Calculated properties

Pd₇Ba₃C₂ in R3̄m by PBEsol+DMFT at 600 K with a fixed double counting, paramagnetic => DMFT bandgap Eg in the PM phase 0.0 eV, DMFT quasiparticle mass enhancement m*/mb 1.01, DMFT-calculated electronic heat capacity coefficient per f.u. 3.6 mJ/(mol K²), largest equal-time local moment ⟨m_z²⟩^(1/2) from dynamical mean-field theory (DMFT) 0.71 μB, largest long-lived local moment of the paramagnet along a single axis from dynamical mean-field theory 0.00 μB
NiCrP in Pnma, u: 6.4, j: 0.35, double counting: fixed, bands: pbesol, kelvin: 600 by PBEsol+DMFT at 600 K with U = 6.4 eV, J = 0.35 eV and a fixed double counting, paramagnetic => DMFT bandgap Eg in the PM phase 0.0 eV, DMFT quasiparticle mass enhancement m*/mb 1.63, DMFT-calculated electronic heat capacity coefficient per f.u. 19.9 mJ/(mol K²), largest long-lived local moment of the paramagnet along a single axis from dynamical mean-field theory 0.80 μB, largest equal-time local moment ⟨m_z²⟩^(1/2) from dynamical mean-field theory (DMFT) 1.98 μB
Ni₂Sb₃ in R3̄c by PBEsol+DMFT at 600 K with a fixed double counting, paramagnetic => DMFT bandgap Eg in the PM phase 0.0 eV, DMFT quasiparticle mass enhancement m*/mb 1.13, DMFT-calculated electronic heat capacity coefficient per f.u. 5.8 mJ/(mol K²), largest equal-time local moment ⟨m_z²⟩^(1/2) from dynamical mean-field theory (DMFT) 0.96 μB, largest long-lived local moment of the paramagnet along a single axis from dynamical mean-field theory 0.05 μB
orthorhombic TiNiSi in Pnma, double counting: fixed, bands: r2scan, kelvin: 300 by r2SCAN+DMFT at 300 K with a fixed double counting, paramagnetic => DMFT bandgap Eg in the PM phase 0.0 eV, DMFT quasiparticle mass enhancement m*/mb 1.20, DMFT-calculated electronic heat capacity coefficient per f.u. 0.7 mJ/(mol K²), largest long-lived local moment of the paramagnet along a single axis from dynamical mean-field theory 0.10 μB, largest equal-time local moment ⟨m_z²⟩^(1/2) from dynamical mean-field theory (DMFT) 1.60 μB
NbScSi in Pnma, double counting: fixed, bands: r2scan, kelvin: 600 by r2SCAN+DMFT at 600 K with a fixed double counting, paramagnetic => DMFT bandgap Eg in the PM phase 0.0 eV, DMFT quasiparticle mass enhancement m*/mb 1.05, DMFT-calculated electronic heat capacity coefficient per f.u. 9.0 mJ/(mol K²), largest long-lived local moment of the paramagnet along a single axis from dynamical mean-field theory 0.13 μB, largest equal-time local moment ⟨m_z²⟩^(1/2) from dynamical mean-field theory (DMFT) 1.73 μB
CuPdTi₄ in Cmmm by PBEsol+DMFT at 600 K with a fixed double counting, paramagnetic => DMFT bandgap Eg in the PM phase 0.0 eV, DMFT quasiparticle mass enhancement m*/mb 1.20, DMFT-calculated electronic heat capacity coefficient per f.u. 8.6 mJ/(mol K²), largest equal-time local moment ⟨m_z²⟩^(1/2) from dynamical mean-field theory (DMFT) 1.67 μB, largest long-lived local moment of the paramagnet along a single axis from dynamical mean-field theory 0.10 μB
Mn₂B₃ in Cmcm by r2SCAN+DMFT at 600 K with a fixed double counting, paramagnetic => DMFT bandgap Eg in the PM phase 0.0 eV, largest equal-time local moment ⟨m_z²⟩^(1/2) from dynamical mean-field theory (DMFT) 2.30 μB, largest long-lived local moment of the paramagnet along a single axis from dynamical mean-field theory 1.39 μB
Fe13Si2 in P-1 by r2SCAN+DMFT at 600 K with a fixed double counting, paramagnetic => DMFT bandgap Eg in the PM phase 0.0 eV, largest equal-time local moment ⟨m_z²⟩^(1/2) from dynamical mean-field theory (DMFT) 2.46 μB, largest long-lived local moment of the paramagnet along a single axis from dynamical mean-field theory 2.07 μB
NiMn₂ in Pnma by PBEsol+DMFT at 600 K with a fixed double counting, paramagnetic => DMFT bandgap Eg in the PM phase 0.0 eV, largest equal-time local moment ⟨m_z²⟩^(1/2) from dynamical mean-field theory (DMFT) 3.68 μB, largest long-lived local moment of the paramagnet along a single axis from dynamical mean-field theory 3.52 μB
Ir₇Mn in Fm3̄m by PBEsol+DMFT at 600 K with a fixed double counting, paramagnetic => DMFT bandgap Eg in the PM phase 0.0 eV, largest equal-time local moment ⟨m_z²⟩^(1/2) from dynamical mean-field theory (DMFT) 3.13 μB, largest long-lived local moment of the paramagnet along a single axis from dynamical mean-field theory 2.70 μB
VLaGe₃ in P6₃/mmc by PBEsol+DMFT at 600 K with a fixed double counting, paramagnetic => DMFT bandgap Eg in the PM phase 0.0 eV, DMFT quasiparticle mass enhancement m*/mb 1.47, DMFT-calculated electronic heat capacity coefficient per f.u. 10.2 mJ/(mol K²), largest equal-time local moment ⟨m_z²⟩^(1/2) from dynamical mean-field theory (DMFT) 2.02 μB, largest long-lived local moment of the paramagnet along a single axis from dynamical mean-field theory 0.64 μB
alpha-Co₂Si, double counting: fixed, bands: r2scan, kelvin: 600 by r2SCAN+DMFT at 600 K with a fixed double counting, paramagnetic => DMFT bandgap Eg in the PM phase 0.0 eV, largest long-lived local moment of the paramagnet along a single axis from dynamical mean-field theory 0.24 μB, largest equal-time local moment ⟨m_z²⟩^(1/2) from dynamical mean-field theory (DMFT) 1.37 μB [observed: Co2Si (Pnma): band gap 0 eV (metallic, no gap)]
Nb₃Sr₂Li₂O₁₀ in I4/mmm, u: 3.1, j: 0.0, double counting: following, bands: pbesol, kelvin: 600 by PBEsol+DMFT at 600 K with U = 3.1 eV and J = 0 eV, paramagnetic => DMFT bandgap Eg in the PM phase 0.0 eV, DMFT quasiparticle mass enhancement m*/mb 1.15, DMFT-calculated electronic heat capacity coefficient per f.u. 10.4 mJ/(mol K²), largest long-lived local moment of the paramagnet along a single axis from dynamical mean-field theory 0.16 μB, largest equal-time local moment ⟨m_z²⟩^(1/2) from dynamical mean-field theory (DMFT) 1.379 μB
Nb₃NiS₆ in P6₃22 by PBEsol+DMFT at 600 K with a fixed double counting, paramagnetic => DMFT bandgap Eg in the PM phase 0.0 eV, DMFT quasiparticle mass enhancement m*/mb 1.65, DMFT-calculated electronic heat capacity coefficient per f.u. 42.5 mJ/(mol K²), largest equal-time local moment ⟨m_z²⟩^(1/2) from dynamical mean-field theory (DMFT) 1.68 μB, largest long-lived local moment of the paramagnet along a single axis from dynamical mean-field theory 0.61 μB [observed: band gap 0 eV (metallic, no gap)]
Sc4FeAl3 in P4/mmm by PBEsol+DMFT at 600 K with a fixed double counting, paramagnetic => DMFT bandgap Eg in the PM phase 0.0 eV, DMFT quasiparticle mass enhancement m*/mb 1.10, DMFT-calculated electronic heat capacity coefficient per f.u. 9.4 mJ/(mol K²), largest equal-time local moment ⟨m_z²⟩^(1/2) from dynamical mean-field theory (DMFT) 1.73 μB, largest long-lived local moment of the paramagnet along a single axis from dynamical mean-field theory 0.30 μB
IrLu₂Ge₂ in C2/m by PBEsol+DMFT at 600 K with a fixed double counting, paramagnetic => DMFT bandgap Eg in the PM phase 0.0 eV, DMFT quasiparticle mass enhancement m*/mb 1.00, DMFT-calculated electronic heat capacity coefficient per f.u. 4.9 mJ/(mol K²), DMFT instantaneous local magnetic moment 1.27 μB, long-time local moment from DMFT 0.00 μB
NiFe₅B₂ in I4/mcm, u: 6.6, double counting: fixed, bands: r2scan, kelvin: 600 by r2SCAN+DMFT at 600 K with U = 6.6 eV and a fixed double counting, paramagnetic => DMFT bandgap Eg in the PM phase 0.0 eV, largest long-lived local moment of the paramagnet along a single axis from dynamical mean-field theory 1.32 μB, largest equal-time local moment ⟨m_z²⟩^(1/2) from dynamical mean-field theory (DMFT) 2.12 μB
Al₈Fe₄Sc in I4/mmm by r2SCAN+DMFT at 600 K with a fixed double counting, paramagnetic => DMFT bandgap Eg in the PM phase 0.0 eV, DMFT instantaneous local magnetic moment 1.834 μB, long-time local moment from DMFT 0.84 μB
Fe₅ZrSi₃ in P2₁/m, double counting: fixed, bands: r2scan, kelvin: 600 by r2SCAN+DMFT at 600 K with a fixed double counting, paramagnetic => DMFT bandgap Eg in the PM phase 0.0 eV, largest long-lived local moment of the paramagnet along a single axis from dynamical mean-field theory 1.45 μB, largest equal-time local moment ⟨m_z²⟩^(1/2) from dynamical mean-field theory (DMFT) 2.12 μB
Fe₅GeB₂ in I4/mcm by PBEsol+DMFT at 600 K with a fixed double counting, paramagnetic => DMFT bandgap Eg in the PM phase 0.0 eV, DMFT quasiparticle mass enhancement m*/mb 2.90, DMFT-calculated electronic heat capacity coefficient per f.u. 120.9 mJ/(mol K²), largest equal-time local moment ⟨m_z²⟩^(1/2) from dynamical mean-field theory (DMFT) 2.12 μB, largest long-lived local moment of the paramagnet along a single axis from dynamical mean-field theory 1.35 μB
Co₂Fe₇ in P3̄m1 by r2SCAN+DMFT at 600 K with a fixed double counting, paramagnetic => DMFT bandgap Eg in the PM phase 0.0 eV, largest equal-time local moment ⟨m_z²⟩^(1/2) from dynamical mean-field theory (DMFT) 2.48 μB, largest long-lived local moment of the paramagnet along a single axis from dynamical mean-field theory 2.07 μB
Cr3NbS8 in R-3m by PBEsol+DMFT at 600 K with a fixed double counting, paramagnetic => DMFT bandgap Eg in the PM phase 0.0 eV, largest equal-time local moment ⟨m_z²⟩^(1/2) from dynamical mean-field theory (DMFT) 3.01 μB, long-time local moment from DMFT 2.66 μB
MoZr₄C₄ in I4/m by PBEsol+DMFT at 600 K with a fixed double counting, paramagnetic => DMFT bandgap Eg in the PM phase 0.0 eV, DMFT quasiparticle mass enhancement m*/mb 1.07, DMFT-calculated electronic heat capacity coefficient per f.u. 9.7 mJ/(mol K²), largest equal-time local moment ⟨m_z²⟩^(1/2) from dynamical mean-field theory (DMFT) 1.76 μB, largest long-lived local moment of the paramagnet along a single axis from dynamical mean-field theory 0.17 μB
V₃Zr₃C in Fd3̄m by PBEsol+DMFT at 600 K with a fixed double counting, paramagnetic => DMFT bandgap Eg in the PM phase 0.0 eV, DMFT quasiparticle mass enhancement m*/mb 1.22, DMFT-calculated electronic heat capacity coefficient per f.u. 22.0 mJ/(mol K²), DMFT instantaneous local magnetic moment 1.976 μB, long-time local moment from DMFT 0.54 μB